crystal  symmetry  system  theory  remark  result
Sr2PbSnF8  P4mm  -  MS2  doubtful: it includes the strain energy of another functional's geometry  formation enthalpy -3.1 eV atom⁻¹
AuCuNiSn  Pmn21  -  MACE-MPA-0 (machine-learned potential)  -  K0 121 GPa
Al2BP3  P3m1  on the lattice of Ga2BP3  HSE06  -  calculated Eg (direct) 2.103 eV
Cd2NbO6Y  Fm-3m  -  SevenNet-l3i5 (machine-learned potential)  -  formation enthalpy -1.9 eV atom⁻¹
ordered CdSe0.25Te0.75  R3m  +3% biaxial (10-10) strain at constant perpendicular cell length  PBEsol  -  mean NN distance 2.788 Å; shortest Cd–neighbor distance in the first coordination shell 2.691 Å; longest Cd–neighbour distance in the first coordination sphere 2.880 Å
AgLiO4S  P6_3  -  MACE-MPA-0 (machine-learned potential)  without LO-TO splitting  maximum zone-center phonon frequency (no LO-TO splitting) 1123 cm-1
PbSe  -  2D sheet, -2% in-plane biaxial strain  MACE-MPA-0 (machine-learned potential)  -  lowest Γ-point phonon frequency excluding acoustic modes (imaginary reported as negative) 32.58 cm-1
ordered Hg0.5Zn0.5Te  P6_3mc  -  PBE  -  volume 33 A^3/atom